{"compound": "CuZnS2(01-18) surface", "space_group": "#160", "method": "r²SCAN", "surface energy σ [J/m2]": 0.54}
{"compound": "BaPd5Sb4(130) surface", "space_group": "#82", "method": "r²SCAN", "remark": "perhaps lowered by a distortion", "surface energy σ [J/m2]": 0.59}
{"compound": "HfTiTa4O8N4(100) surface", "space_group": "#4", "method": "r²SCAN", "surface energy σ [J/m2]": 1.52}
{"compound": "Ca2PtInGaAs3(10-12) surface", "space_group": "#187", "method": "r2SCAN+rVV10", "surface energy σ [J/m2]": 0.98}
{"compound": "Sc2PtB3C3Bi(01-15) surface", "space_group": "#146", "method": "r²SCAN", "surface energy σ [J/m2]": 1.55}
{"compound": "Ba3Ir(041) surface", "space_group": "#63", "method": "r2SCAN+rVV10", "remark": "perhaps lowered by a distortion", "surface energy σ [J/m2]": 0.31}
{"compound": "GaAlGeSiAs2(20-21) surface", "space_group": "#186", "method": "r2SCAN+rVV10", "remark": "may be polar", "surface energy σ [J/m2]": 1.16}
{"compound": "Ca9Hg11O20", "space_group": "P-1", "system": "(1-10) surface", "method": "r²SCAN", "remark": "may be polar", "surface energy σ [J/m2]": 0.66}
{"compound": "Sc3Al8Ge(001) surface", "space_group": "#47", "method": "r²SCAN", "surface energy σ [J/m2]": 1.26}
{"compound": "Y2CS(10-10) surface", "space_group": "#194", "method": "r²SCAN", "surface energy σ [J/m2]": 1.13}
{"compound": "CsHg3Cd3GeAs3Se12", "space_group": "R3", "system": "(0001) surface", "method": "r2SCAN+rVV10", "remark": "perhaps lowered by a distortion", "surface energy σ [J/m2]": 0.49}
{"compound": "Y4Al4O11", "space_group": "P1", "system": "(11-2) surface", "method": "r²SCAN", "surface energy σ [J/m2]": 1.53}
{"compound": "GaSi2Se(10-10) surface", "space_group": "#164", "method": "r2SCAN+rVV10", "surface energy σ [J/m2]": 1.24}
{"compound": "Ag3In8Ga", "space_group": "C2", "system": "(201) surface", "method": "PBEsol", "surface energy σ [J/m2]": 0.68}
{"compound": "Nb2ReB2(111) surface", "space_group": "#127", "method": "PBEsol", "surface energy σ [J/m2]": 3.60}
{"compound": "Na4Au2O(201) surface", "space_group": "#129", "method": "r²SCAN", "surface energy σ [J/m2]": 0.40}
{"compound": "Be2Si5N8(211) surface", "space_group": "#111", "method": "r²SCAN", "remark": "may be polar", "surface energy σ [J/m2]": 3.10}
{"compound": "Th3As4", "space_group": "Pnma", "system": "(100) surface", "method": "r²SCAN", "surface energy σ [J/m2]": 0.89}
{"compound": "Re2OsC(10-12) surface", "space_group": "#187", "method": "r²SCAN", "surface energy σ [J/m2]": 3.82}
{"compound": "Rb3AsTe3", "space_group": "C2/c", "system": "(210) surface", "method": "r2SCAN+rVV10", "surface energy σ [J/m2]": 0.25}
{"compound": "BaSr3Be4Si4(11-28) surface", "space_group": "#164", "method": "r²SCAN", "surface energy σ [J/m2]": 0.92}
{"compound": "LiLa2Mg16", "space_group": "R3m", "system": "(01-12) surface", "method": "r²SCAN", "surface energy σ [J/m2]": 0.87}
{"compound": "MgGa2GeN4", "space_group": "Pmn21", "system": "(210) surface", "method": "r²SCAN", "surface energy σ [J/m2]": 1.89}
{"compound": "C14 SrMg2(10-12) surface", "method": "r²SCAN", "surface energy σ [J/m2]": 0.65}
{"compound": "Li2Si(100) surface", "space_group": "#62", "method": "r²SCAN", "surface energy σ [J/m2]": 0.32}
{"compound": "MgFe2PtO6(10-14) surface", "space_group": "#146", "method": "r2SCAN+U", "remark": "may be polar", "surface energy σ [J/m2]": 1.60}
{"compound": "HgGa2O4(210) surface", "space_group": "#227", "method": "r²SCAN", "remark": "may be polar", "surface energy σ [J/m2]": 1.10}
{"compound": "LaSnF(113) surface", "space_group": "#129", "method": "r²SCAN", "surface energy σ [J/m2]": 0.45}
{"compound": "InGaAl2Sb4", "space_group": "P-42m", "system": "(001) surface", "method": "r2SCAN+rVV10", "surface energy σ [J/m2]": 0.88}
{"compound": "NbS2(20-1) surface", "space_group": "#12", "method": "r2SCAN+rVV10", "surface energy σ [J/m2]": 0.21}
{"compound": "CdGeS2(11-26) surface", "space_group": "#166", "method": "r2SCAN+rVV10", "remark": "may be polar", "surface energy σ [J/m2]": 0.75}
{"compound": "ZnBe2Te3(010) surface", "space_group": "#9", "method": "r²SCAN", "surface energy σ [J/m2]": 0.38}